We ran r2SCAN on NiP$_{4}$ in C2/c and found that its calculated band gap is 0.00 eV.

We ran r²SCAN+rVV10 on C$_{6}$H$_{15}$NO$_{8}$ in P2$_{1}$ and found that its calculated band gap is 5.04 eV.